Calculated properties

Q: What does r2SCAN meta-GGA give for an O atom (neighbours Zn at 1.91 Å (which has 4 O), In at 2.09 Å (5 O), In at 2.16 Å (6 O), Ga at 2.31 Å (4 O); 2.34 Å from the defect) at an O vacancy (charge 0; the missing O was bonded to 1 In, 1 Ga and 2 Zn; nearest metals In at 1.5 Å, Ga at 1.8 Å, Zn at 1.8 Å, Zn at 2.8 Å and Ga at 3.7 Å) in non-crystalline In–Ga–Zn oxide with [In]:[Ga]:[Zn] = 2:1:1 (remark: not checked against measurements; a learned potential made the glass; with the core hole its sign may differ)?
A: The initial-state O 1s binding-energy shift (relative to its element's mean in the defect-free film) is 0.31 eV and the initial-state O 1s binding-energy shift (relative to the same atom without the defect) is 0.47 eV.

Q: What does ωB97X-D3(BJ) give for gaseous AlH2(PH3)⁺ (singlet, cation of: dihydrido(phosphine)aluminium)?
A: The Hirshfeld charge on the Al atom is 0.68 e, the Hirshfeld charge on each lone H on the central Al is -0.10 e and the Hirshfeld charge on the phosphine ligand is 0.52 e.

Task: estimate the HSE06-D3(BJ)//r2SCAN+rVV10 result for the reaction H* + Br* → HBr(g) (recombinative desorption) at neighbouring atoms of two dimers in one row (Si-H and Ge-Br) on otherwise H-covered Si(001)-2×1 (2.36 nm² cell) (remark: r2SCAN+rVV10 missed its lab check on barriers; no saddle was found).
Answer: activation barrier 2.93 eV

Task: estimate the r2SCAN-D4//ωB97M-V result for the gas-phase reaction B(nPr)3 → BH(nPr)2 + propene (remark: the same calculation in ωB97M-V missed its lab check; the saddle lies below the separated products).
Answer: activation enthalpy at 298 K (one step) 111.0 kJ/mol

Q: What does r2SCAN ΔSCF on r2SCAN+rVV10 geometries give for a C atom (in C7H9O2Si; bonded to 2 C and Si) of the adsorbed product of the step O-SiPh(OMe)2* + H2O → O-SiPh(OH)(OMe)* + MeOH (earlier: SiPh(OMe)3 binds at O-H and loses OMe as MeOH) on amorphous SiO2 with 4.1 OH per nm² (coverage 0.69 per nm²) (remark: not checked against measurements; one small patch, and a learned potential made the glass; the surface is metastable, as it has a lower form; the product may have lower forms)?
A: The core-level C 1s binding-energy shift (relative to C bonded to 2 C and Si in gaseous SiPh(OMe)3) is -0.01 eV, the initial-state part of the C 1s shift (relative to C bonded to 2 C and Si in gaseous SiPh(OMe)3) is 0.60 eV and the final-state (screening) part of the C 1s shift (relative to C bonded to 2 C and Si in gaseous SiPh(OMe)3) is -0.61 eV.

Task: estimate the PBE0-D3(BJ)//ωB97X-D3(BJ) result for gaseous AlMe(OH)2 (name: dihydroxo(methyl)aluminium) (remark: not checked against measurements).
Answer: vertical ionization energy 10.67 eV and adiabatic ionization energy 9.64 eV

Task: estimate the r2SCAN + T-matrix and Boltzmann transport result for a substitutional Si impurity at the Be site (SiBe) in alpha-BeO (charge state 0, defect concentration 1×10²⁰ cm⁻³, orientational average) (remark: this method missed its lab check).
Answer: lattice thermal conductivity at 200 K 146 W/(m K), lattice thermal conductivity at 400 K 108 W/(m K) and lattice thermal conductivity at 600 K 82.2 W/(m K)

Q: What does scalar-relativistic MP2 give for an isolated pair of neutral Fe and Nb atoms (lowest electronic state found, classical scattering by the repulsive part of the potential, by centre-of-mass energy) (remark: not checked against measurements; less sure, as one determinant describes the pair poorly; far from CCSD(T), as second order isn't enough)?
A: The momentum-transfer cross section (at 100 eV) is 3.46 Å², the momentum-transfer cross section (at 300 eV) is 2.31 Å², the momentum-transfer cross section (at 1000 eV) is 1.35 Å² and the momentum-transfer cross section (at 3000 eV) is 0.708 Å².

Q: What does r2SCAN+rVV10 on rescaled rev-vdW-DF2 geometries give for a single Sn_Rh defect on a site 0.7 Å under the stepped (211) surface of Rh (remark: the same calculation in rev-vdW-DF2 missed its lab check on pure metals; the slab may have a lower magnetic state)?
A: The substitution energy (Sn taken from solid α-Sn, Rh returned to solid Rh) is -2.18 eV and the segregation energy (from the like site 4.5 Å deep, negative if this site is favored) is -1.70 eV.

Q: What does rev-vdW-DF2 give for CHCH(O)CHC/Ir(111) (remark: this method missed its lab check)?
A: The formation energy (against CH4(g), H2O(g) and H2(g)) is 4.76 eV.

Q: What does rev-vdW-DF2//r2SCAN+rVV10 give for the reaction C2H3O2* + H2O → AcOH + OH* at a full inhibitor layer of acetic acid (bound by AcOH + NH2* → C2H3O2* + NH3; 4.3 per nm²) on amorphous Si3N4 with 4.3×10¹⁴ cm⁻² NH2 and 4.3×10¹⁴ cm⁻² NH (cell footprint 1.16 nm²) (remark: r2SCAN+rVV10 missed its lab check on layers' densities and losses; its edge-sharing tetrahedra may be unusually reactive; one patch of a glass that a learned potential made; the slab has a lower form)?
A: The reaction energy (from the separated reactants to the adsorbed products) is -0.86 eV, the reaction energy (from the separated reactants to the separated products) is -0.08 eV and the desorption energy of the gaseous product is 0.78 eV.

Task: estimate the r2SCAN+rVV10 result for a free-standing (011) film of 8 cation layers cut from polar orthorhombic (Pca21) ZrO2 (polar axis c, with 2 H2O taken up on each face per 38 Å² cell) (remark: not checked against measurements; it may have no barrier to the lower form; only metastable).
Answer: spacing between cation layers 1 and 2 (counted from the polarization's positive face) 1.510 Å, spacing between cation layers 2 and 3 (counted from the polarization's positive face) 1.960 Å, spacing between cation layers 3 and 4 (counted from the polarization's positive face) 1.749 Å, spacing between cation layers 4 and 5 (counted from the polarization's positive face) 1.866 Å, spacing between cation layers 5 and 6 (counted from the polarization's positive face) 1.727 Å and spacing between cation layers 6 and 7 (counted from the polarization's positive face) 1.895 Å

Task: estimate the B3LYP-D4/C-PCM result for the intermediate in the aqueous cleavage of the Si-N bond of Si(OH)3-NH2 (a cluster model of silicon nitride) by H2SO4 (3 further explicit waters, etchant at 1 mol/L, its parts already together, associative path; at this point: adduct).
Answer: Si-N distance (bond to the leaving group) 1.938 Å

Q: What does LDA on r2SCAN geometries give for the coherent (111) twin boundary in cubic BN in F-43m, cubic (rotational twin, in-plane biaxial tension, ε = +2%) (remark: not checked against measurements)?
A: The fault energy is 112 mJ/m².

Task: estimate the r2SCAN ΔSCF on r2SCAN+rVV10 geometries result for a surface Al atom (bonded to 3 N, and to N of the adsorbate; level with the adsorbate-free surface's top heavy atom) beside intact adsorbed HNMe2 on bare AlN(10-10) (coverage 1.08 per nm²) (remark: its lab check passed, but had no case like this).
Answer: core-level Al 2p3/2 binding-energy shift (relative to the substrate's own line) 0.24 eV, initial-state part of the Al 2p3/2 shift (relative to the substrate's own line) 0.07 eV and final-state (screening) part of the Al 2p3/2 shift (relative to the substrate's own line) 0.17 eV

Q: What does PBEsol on HSE06 geometries give for Sb on Zn's site in wurtzite ZnO in P63mc (charge +2, spin 1/2, about C3v symmetry, nucleus: Zn with 4 O at 1.93 to 2.09 Å, 3.35 Å from the atom with the most spin, mean of 3 alike) (remark: this charge is never the stable one)?
A: The quadrupole coupling eQVzz/h of ⁶⁷Zn is 22.4 MHz and the net spin on the atom (in its Voronoi cell) is 0.004 electrons.